Calculated properties

crystal	space group	case	functional	remark	result
O atom in an interstitial position near the boundary between orthorhombic Hf0.5Zr0.5O2(100) and amorphous SiO2	-	0.8 Å into the amorphous SiO2 from interface 2, bonded to 1 O + 1 Si at charge +2, bonded to 1 Hf + 2 Si at charge -2	hybrid DFT (HSE06)	one site in one model	net spin moment (charge state -2) 0.00 μB; length of the O atom's shortest bond, to Si (charge state -2) 1.644 Å; intrinsic atomic orbital (IAO) charge of the O atom (charge state -2) -0.87 e
HF2⁻-induced splitting of SiH2(OH)-Ge(SiH3)3 (SiGe model cluster) at its Si–Ge bond under aqueous conditions	-	3 further explicit waters, etchant at 1 mol/L, associative path	LC-ωPBE-D3(BJ)/SMD//B3LYP-D4	this method missed its lab check; no saddle was found, so a constrained structure stands in for it	Gibbs energy of the first transition state relative to the separated reactants (Si-F forms, 25 °C) 43.1 kJ/mol
isolated Cl atom adsorbed on the basal plane of single-layer 1T-ZrS2	-	-	DFT (PBEsol)	not checked against measurements	adsorption energy from the free atom (negative if bound) -1.334 eV
gaseous Sb(NH2)	-	name: amidoantimony	binary-encounter-Bethe (BEB) theory on G0W0 levels//ωB97X-D3(BJ)	not checked against measurements; a ground state's spin is unsure	total electron-impact ionization cross section at 50 eV 8.07 Å²; total electron-impact ionization cross section at 70 eV 8.01 Å²; total electron-impact ionization cross section at 100 eV 7.41 Å²; total electron-impact ionization cross section at 200 eV 5.49 Å²; total electron-impact ionization cross section at 500 eV 3.07 Å²; total electron-impact ionization cross section at 1000 eV 1.82 Å²
aqueous [Co(C6H5N3)(OH)(H2O)4]²⁺	-	octahedral, singlet, ligand bound by 1 ring N, protonated at ring N; ligand, in any protonation state: benzotriazole	ωB97M-V/SMD//B3LYP-D4 with no outer waters	-	Wiberg bond order from Co to the ligand's ring N 0.43; Wiberg bond order from Co to hydroxide 0.61; lowest Wiberg bond order from Co to water 0.24; highest Wiberg bond order from Co to water 0.34
GaSb (F-43m) with Te on 3.12% of the Sb sites (5.5×10²⁰ cm⁻³)	-	periodic array of neutral dopants, at the undoped r2SCAN+rVV10 lattice, no spin-orbit coupling	DFT (r2SCAN)	the same calculation in HSE06 missed its lab check; the sampled k-points may miss some valleys	rise of the absorption edge (undoped host with as many electrons in jellium) 0.587 eV; optical effective mass (undoped host with as many electrons in jellium) 0.170 m_e; unscreened plasma energy (undoped host with as many electrons in jellium) 2.11 eV
cubic boron nitride	-	Mg incorporated on the B sublattice adjacent to Mg incorporated on the B sublattice (Mg_B–Mg_B), charge -1, spin 1/2, about C2v symmetry, nucleus: B with 4 N at 1.51 to 1.58 Å, 2.95 Å from the atom with the most spin, mean of 4 alike	DD-PBE0 on HSE06 geometries	-	isotropic ¹¹B hyperfine coupling a -4.21 MHz; axial ¹¹B hyperfine coupling b (A∥ = a + 2b) 0.62 MHz; quadrupole coupling eQVzz/h of ¹¹B -0.49 MHz; net spin on the atom (in its Voronoi cell) -0.003 electrons
reaction Rh(C2H4)2(Cp)* → Rh(C2H4)2* + (Cp)* on Rh(211) precovered with 7.9 NH per nm²	-	1.78 nm² cell	rev-vdW-DF2	this method missed its lab check on clean surfaces' barriers	activation barrier from the adsorbed reactant 0.95 eV
cleavage of the Si-H bond of Si(GeH3)3-H (a cluster model of SiGe) by F⁻ with NH4⁺ in aqueous solution	-	3 further explicit waters, etchant at 1 mol/L, its parts already together, associative path	LC-ωPBE-D3(BJ)/SMD//B3LYP-D4	this method missed its lab check	Gibbs energy barrier at 25 °C (largest rise from the reactants or any minimum reached first) 110.1 kJ/mol; log10 of the Eyring rate per bond in s⁻¹ (25 °C, 1 mol/L of preassociated etchant) -6.5
hafnium zirconate	Pc	Si incorporated on the Hf sublattice adjacent to Si incorporated on the Hf sublattice (Si_Hf–Si_Hf), an ordered alloy, in its lowest form at each charge	hybrid DFT (HSE06)	not checked against measurements	lowest principal value of the elastic dipole (positive if it expands the crystal) (charge 0) -28.0 eV; middle principal value of the elastic dipole (positive if it expands the crystal) (charge 0) -16.1 eV; highest principal value of the elastic dipole (positive if it expands the crystal) (charge 0) 7.8 eV
bond-breaking step that turns adsorbed SiH2F into adsorbed SiHF plus hydrogen adatom on Co/Si-terminated CoSi2(110)	-	-	r2SCAN+rVV10//rev-vdW-DF2	the same calculation in rev-vdW-DF2 missed its lab check	activation barrier from the adsorbed reactant 0.16 eV
alpha-quartz germanium oxide	-	Al incorporated on the Ge sublattice adjacent to Al incorporated on the Ge sublattice (Al_Ge–Al_Ge), charge -1, spin 1/2, about C1 symmetry, nucleus: O with 1 Ge at 1.70 Å and 1 Al at 1.72 Å, 2.88 Å from the atom with the most spin	DD-PBE0 on HSE06 geometries	-	isotropic ¹⁷O hyperfine coupling a -0.70 MHz; axial ¹⁷O hyperfine coupling b (A∥ = a + 2b) -4.02 MHz; quadrupole coupling eQVzz/h of ¹⁷O -6.24 MHz; net spin on the atom (in its Voronoi cell) 0.020 electrons
substrate-free TiO2 film (tetragonal rutile, P42/mnm) with (110) orientation and 6 layers of cations	-	2×1 cell, bare, doped with 2 Y for Ti and 1 O vacancy per 38 Å² cell, dopants in the outermost cation layer	one-shot HSE06 on r2SCAN+rVV10 orbitals and geometries	not checked against measurements; includes a lasting rearrangement of the host; the k-mesh can miss a band edge	ionisation energy (face near the dopants) 7.69 eV; ionisation energy (far face) 8.27 eV
rhombohedral InGaZnO4 (R3m) with Sb substituting for 25% of the Ga (3.1×10²¹ dopants per cm³)	-	crystal with Ga and Zn in separate layers, periodic array of neutral dopants, at the undoped r2SCAN lattice, site symmetry m	DFT (r2SCAN)	not checked against measurements	mean nearest-neighbor distance of Sb 2.215 Å; shortest nearest-neighbor distance of Sb 1.911 Å; longest nearest-neighbor distance of Sb 3.019 Å; displacement of Sb from the lattice site 0.49 Å; mean nearest-neighbor distance of the replaced atom in the undoped host 1.932 Å; mean linear lattice strain if the cell were freed 0.794 %
SiGe (F-43m) with Be on 6.25% of the Ge sites (1.5×10²¹ cm⁻³)	-	ordered alloy, periodic array of neutral dopants, at the undoped r2SCAN lattice, no spin-orbit coupling	DFT (r2SCAN)	not checked against measurements	Fermi level below the valence band edge (undoped host with as many holes in rigid bands) 0.673 eV; density of states at the Fermi level (undoped host with as many holes in rigid bands) 7.8e+21 per eV per cm³
bilayer of H-MoSTe (Te-Mo-S from the bottom) on MoSe2 in AbA AbA stacking	-	sites lettered from the bottom, anions in capitals, strained to a common lattice	r2SCAN+rVV10	not checked against measurements	energy relative to AbA BcB stacking 63.95 meV per unit cell; interlayer spacing between the facing atomic planes 4.046 Å; electrostatic potential step (vacuum above minus below) -1436.7 mV
gaseous MoF2	-	name: molybdenum difluoride	binary-encounter-Bethe (BEB) theory on G0W0 levels//ωB97X-D3(BJ)	not checked against measurements	total electron-impact ionization cross section at 70 eV 7.60 Å²; total electron-impact ionization cross section at 100 eV 7.76 Å²; total electron-impact ionization cross section at 200 eV 6.72 Å²; total electron-impact ionization cross section at 500 eV 4.26 Å²; total electron-impact ionization cross section at 1000 eV 2.67 Å²
a-InGaZnO (In:Ga:Zn = 1:3:6)	-	O atom (bonded to 2 Ga and 1 Zn; 2.78 Å from the defect) at an O vacancy holding one H (charge +1; as H on metal; the missing O was bonded to 4 Zn; nearest metals Zn at 2.0 Å, Zn at 2.0 Å, Zn at 2.9 Å, Zn at 2.9 Å and Zn at 3.3 Å)	DFT (r2SCAN)	such values missed their lab check; a learned potential made the glass	quadrupole coupling C_Q of ¹⁷O 5.02 MHz; field-gradient asymmetry η 0.47
a parallel bilayer of MoGe2N4 with its upper layer shifted 5/12 of the cell's long diagonal from AbBcBbA AbBcBbA stacking	-	sites lettered from the bottom, anions in capitals, AbBcBbA BcCaCcB is at 1/3	r2SCAN+rVV10	not checked against measurements	energy relative to AbBcBbA BcCaCcB stacking 9.67 meV per unit cell; interlayer spacing between the facing atomic planes 2.890 Å; electrostatic potential step (vacuum above minus below) 81.2 mV
beta-trisilicon tetranitride	-	Cd incorporated on the Si sublattice (Cd_Si), charge 0, spin 1, about Cs symmetry, nucleus: Si with 4 N at 1.72 to 1.73 Å, 1.73 Å from the atom with the most spin	hybrid DFT (HSE06)	-	net spin on the atom (in its Voronoi cell) 0.000 electrons; net s spin on the atom (in its PAW sphere) -0.003 electrons; net p spin on the atom (in its PAW sphere) -0.008 electrons; net d spin on the atom (in its PAW sphere) 0.006 electrons
surface reaction H2O_ads → OH_ads + H_ads on Mo(110) with 2.9 × 10¹⁴ cm⁻² of preadsorbed (CH3)3CN	-	1.75 nm² cell	harmonic transition-state theory on r2SCAN+rVV10//rev-vdW-DF2	the same calculation in rev-vdW-DF2 missed its lab check on clean surfaces' barriers; any barrier to entering the layer is left out	log10 of the reaction probability per collision from the gas (300 °C, if the layer doesn't block it) -0.2
reaction Al(CH3CH(CH2)CH3)Br2* → AlBr2* + CH3CH(CH2)CH3* on Al-terminated D023-ZrAl3(110)	-	-	r2SCAN+rVV10//rev-vdW-DF2	the same calculation in rev-vdW-DF2 missed its lab check	activation barrier from the adsorbed reactant 0.38 eV; energy of the transition state relative to the gas-phase reactant -1.89 eV
O vacancy with added 2 H near the interface of SiO2 on Si(001) (model 3)	-	5.6 Å into the amorphous SiO2 from interface 1	hybrid DFT (HSE06)	one site in one model; includes a wider rearrangement of the stack; not checked against measurements	passivation reaction energy (negative if exothermic) exchanging atoms with H2 molecules (Fermi level at mid-gap of Si) -1.30 eV
aqueous oxidation of the Si-B bond of SiF3-BH3⁻ (a cluster model of boron-doped silicon) by peracetic acid	-	3 further explicit waters, etchant at 1 mol/L, multistep oxidation	ωB97M-V/C-PCM//B3LYP-D4	this method missed its lab check	Gibbs energy of the reactant complex relative to the separated reactants (25 °C) 31.3 kJ/mol; Gibbs energy of the intermediate relative to the separated reactants (adduct, 25 °C) 104.1 kJ/mol; Gibbs energy of the second transition state relative to the separated reactants (B-O forms, Si-B breaks, O-O breaks and H transfer, 25 °C) 125.5 kJ/mol; Gibbs energy of the product complex relative to the separated reactants (25 °C) -425.8 kJ/mol
an extra B atom in amorphous TaN	-	in one cell, at the highest saddle of the easiest endless path, with nearby atoms N 1.39, Ta 2.13, Ta 2.33, Ta 2.36 Å away, without zero-point energy	PBEsol on rescaled r2SCAN geometries	not checked against measurements; for H in metallic glasses such barriers are mostly above the measured ones; a learned potential made the glass	activation energy of permeation (per atom, from α-rhombohedral B) 2.20 eV
cubic gallium(III) phosphide	F-43m	Ni_i at the 90° P-core Shockley partial, Burgers vector 1/6⟨112⟩, line along ⟨110⟩, glide plane (111), core structure: glide set, with the double-period reconstruction, one defect per 15.4 Å of line	HSE06 on r2SCAN geometries	the same calculation in r2SCAN missed its lab check in Si; includes the potential of a charged line, which depends on the cell	binding energy to the dislocation (positive if they attract, Fermi level 0.52 eV above the valence band) 0.58 eV; binding energy to the dislocation (positive if they attract, Fermi level 1.48 eV above the valence band) 1.84 eV
Mg-Mo co-doped h-BN-like GaN (25% Mg, 8.33% Mo of cation sites), constrained to be planar	-	stress-free, one quasi-random Ga32Mg12Mo4N48 cell	r2SCAN+rVV10	an electronic state is unsure	effective coordination number of N 3.8; mean bond length of N 1.982 Å
Cd adatom on free-standing 1L 1H-MoSe2 with one top-face Se atom exchanged for O	-	-	RPBE on r2SCAN+rVV10 geometries	the same calculation in r2SCAN+rVV10 missed its lab check	binding energy (at its deepest site, against the free atom, positive if bound) -0.21 eV; energy relative to the free atom (at the transition state for passing through) 5.78 eV; energy relative to an adatom on the pristine sheet (at its deepest site) 0.05 eV; energy relative to an adatom on the pristine sheet (at the transition state for passing through) 5.63 eV
Si self-diffusion in bulk diamond-cubic Si	-	charge 0	DFT (r2SCAN)	not checked against measurements; not relaxed in its magnetic state	activation energy including any defect formation 4.35 eV
zinc-blende BP	F-43m	Re on B's site, with the pure elements as reservoirs	hybrid DFT (HSE06)	a hybrid suits this metal reservoir poorly; not checked against measurements	formation energy with Fermi level in mid gap 4.17 eV; most stable charge with Fermi level in mid gap 0.00 e; formation energy with Fermi level at valence band top (charge +1) 4.14 eV; formation energy with Fermi level at valence band top (charge 0) 4.17 eV
cubic ScAl	Pm-3m	Ru incorporated on the Sc sublattice (Ru_Sc)	PBEsol on r2SCAN geometries	not checked against measurements; may not be converged with the cell's size	solution energy (against bulk Ru and bulk Sc) 0.60 eV
Cl⁻ + MoCl4·THF channel in gas-phase DEA to the adduct MoCl5·THF	-	thf: tetrahydrofuran	ωB97M-V//ωB97X-D3(BJ)	not checked against measurements	thermochemical threshold energy at 0 K -1.98 eV